DFT results

Formula	Space group	Case	Functional	Remark	Result
monoclinic AgBiO2	#11	mobile holes (h⁺)	r²SCAN+SOC	-	thermopower S with 1e+18 carriers/cm³ at 900 K 788 μV K⁻¹; thermopower S with 1e+19 carriers/cm³ at 900 K 592 μV K⁻¹; thermopower S with 1e+20 carriers/cm³ at 900 K 395 μV K⁻¹; thermopower S with 1e+21 carriers/cm³ at 900 K 204 μV K⁻¹
orthorhombic K5ScO4	#59	-	DFT-r2SCAN	without LO-TO splitting	highest phonon wavenumber at q = 0 (without LO–TO splitting) 571 1/cm
rhombohedral RbPt2S3	#166	free carriers (electrons)	HSE06+SOC	-	thermopower S with 1e+18 carriers/cm³ at room temperature -528 μV K⁻¹; thermopower S with 1e+19 carriers/cm³ at room temperature -331 μV K⁻¹; thermopower S with 1e+20 carriers/cm³ at room temperature -151 μV K⁻¹; thermopower S with 1e+21 carriers/cm³ at room temperature -42 μV K⁻¹
YAl3N4	Cm	-	DFT-r2SCAN	-	max. phonon frequency 837 1/cm; ω_LO,max at Γ 837 1/cm; ⟨ω_ph⟩ 451 1/cm; Debye characteristic temperature from the first moment of the phonon spectrum 865 K; largest gap in the vibrational density of states (VDOS) 0 1/cm; zero-point vibrational energy 83.8 meV/atom
Cs3ZnH5	I4/mcm	-	DFT-r2SCAN	-	average on-site harmonic force constant for cesium 25 N/m; average on-site harmonic force constant for zinc 160 N/m; average on-site harmonic force constant for hydrogen 48 N/m
Gd2GeO5	Pnma	-	DFT-r2SCAN	-	average on-site harmonic force constant for gadolinium 219 N/m; average on-site harmonic force constant for germanium 476 N/m; average on-site harmonic force constant for oxygen 205 N/m
rhombohedral Mn2ZrSnO6	#146	at T = 600 K	r²SCAN+U	-	single-grain lattice thermal conductivity κ_l (a axis, 100 nm grain) 2.8 W/mK; intragranular κ_lat along the b axis (grain size 100 nm) 2.8 W/mK; phonon thermal conductivity in the c direction inside one 100 nm grain 2.7 W/mK
cubic KHgF3	#221	free carriers (electrons)	HSE06+SOC	-	thermopower S with 1e+18 carriers/cm³ at 900 K -515 μV K⁻¹; thermopower S with 1e+19 carriers/cm³ at 900 K -319 μV K⁻¹; thermopower S with 1e+20 carriers/cm³ at 900 K -140 μV K⁻¹